Calculated properties

Hf6CoP2 (hafnium cobalt phosphide) [P31m, trigonal], Nb_{Hf} center (14-fold site), 1 in 18 by GAM -> mean density of states in a window of roughly ±0.4 eV centred on EF 0.635 states/eV per atom
Ba3ScBi2O9 [P-3m1], neutral Ba vacancy (site 2 of 2), 30-atom cell, from the pure elements by PET-OMAD-S (machine-learned potential) -> defect formation energy 7.23 eV
Cd5Zn2Se2Te5 [R3m, rhombohedral], S_{Te} center (site 1 of 5), 1 in 15 by PBEsol+D3(BJ) -> computed max. energy gap near EF 0.237 eV, computed HOMO-LUMO energy gap ΔEHL 0.237 eV
LiCd2InTe4 [I-42m], Si substituting for In, 1 in 4 by HSE06 (remark: doubtful: it includes the strain energy of another functional's geometry) -> substitution energy 2.25 eV
RbLaS2 (rubidium lanthanum sulfide) [R-3m, rhombohedral], Vac_{S}[0] center, 28-atom cell, from the pure elements by PBEsol -> defect formation energy 4.70 eV
intermetallic MnCo4Ga5(110) surface [P4/mmm, tetragonal], 4.0 Å film by PBEsol -> specific surface energy 1.84 J/m2
intermetallic Y2Al(001) surface [Pnma, orthorhombic], 14.1 Å film by PET-OMat-S (machine-learned potential) -> specific surface energy 1.14 J/m2
TaMoSi (tantalum molybdenum silicide) [Pnma, orthorhombic] by LDA -> mean density of states in a window of roughly ±0.4 eV centred on EF 0.670 states/eV per atom
TiZrTaSe6 (titanium zirconium tantalum selenide), Sn_{Ti} center in a sheet, 1 in 4 by r2SCAN -> unit cell dimension a 6.386 Å, separation of the outermost nuclei along the surface normal 3.139 Å, mean distance between the dopant and its 6 nearest neighbours 2.758 Å, per-atom area change ΔA/A0 3.305 %
intermetallic CaAuZn3, (100) slab, about 8 Å thick, with Pt for the outermost Au by r2SCAN (remark: doubtful) -> mean density of states in a window of roughly ±0.2 eV centred on EF 0.317 states/eV per atom
orthorhombic lead chloride(001) surface, 14.9 Å film by PBEsol -> valence band maximum below the vacuum level 7.02 eV
ordered In0.6Al0.4As0.2Sb0.8 [C2, monoclinic] by PET-OMAD-S+D3(BJ) (machine-learned potential) -> lowest optical phonon frequency at Γ (imaginary shown as negative) 48.61 1/cm
GaAlSb2 [P-4m2], neutral Ga vacancy (site 2 of 2), 48-atom cell by HSE06 -> computed max. energy gap near EF 0.906 eV, computed HOMO-LUMO energy gap ΔEHL 0.000 eV
Pd3Cu2In [Cmmm], (010) surface, 18.5 Å film by r2SCAN -> specific surface energy 1.29 J/m2
Rb2Zn3S4 (rubidium zinc sulfide) [Ibam, orthorhombic], Sb_{S} center, 1 in 16 by HSE06 -> computed max. energy gap near EF 1.554 eV, computed HOMO-LUMO energy gap ΔEHL 1.390 eV, cell spin magnetic moment 1 Bohr magnetons, largest atomic spin magnetic moment 0.331 Bohr magnetons
In3Ga4AlN8 [R3m] by r2SCAN+D4 -> computed max. energy gap near EF 0.609 eV, computed HOMO-LUMO energy gap ΔEHL 0.609 eV
FePd5 [Cmmm] by PET-OMat-S (machine-learned potential) -> Hill-averaged shear modulus GH 58.73 GPa, Young's modulus E in the Hill approximation 154.8 GPa, isotropic Poisson ratio (VRH) 0.317, longitudinal acoustic velocity (polycrystalline average) 4.479 km s⁻¹, S-wave velocity of the polycrystalline material 2.317 km s⁻¹, ΘD (elastic) 314.0 K
Sr2Ca2SbBiO [I4mm, tetragonal] by HISS+SOC -> computed min. direct gap 1.266 eV, harmonic mean of the directional hole effective masses 0.240 m0
ordered Sr0.5Ca1.5AuO2Cl [Pm, monoclinic] by HSE06 -> D_calc 5.136 g/cm^3, average nearest-neighbor distance 2.263 Å, unit cell dimension a 6.642 Å, unit-cell edge length b 3.828 Å, lattice parameter c 9.626 Å, angle between the a and c axes of the conventional cell 103.3 degrees
wakefieldite (yttrium orthovanadate), Sc_{V} center, 1 in 6 by PBEsol -> cell spin magnetic moment 2 Bohr magnetons, largest atomic spin magnetic moment 0.330 Bohr magnetons
TlInZrBr6 (thallium indium zirconium bromide) [R3, rhombohedral] by DD-r2SCANH -> computed energy band gap 3.68 eV
Fe5Si3 [Im-3m] by MS-B86bl -> mean density of states in a window of roughly ±0.4 eV centred on EF 0.411 states/eV per atom, electron spin polarization in an energy window around EF 74.59 %, largest atomic spin magnetic moment 2.667 Bohr magnetons; vs expt.: Fe5Si3 (D8_8 (Mn5Si3 type), P63/mcm): ordered moment = 1.05 μB (for Fe, 0 K, 4d site)
In2TiO5 [Cmcm], neutral O vacancy (4-fold site), 32-atom cell, from the pure elements by PBEsol -> defect formation energy 3.74 eV
SnGeSi12 [R3m, rhombohedral], Vac_{Si}[0] center (site 8 of 12), 56-atom cell, from the pure elements by SCAN (remark: doubtful: it includes the strain energy of another functional's geometry) -> defect formation energy 3.39 eV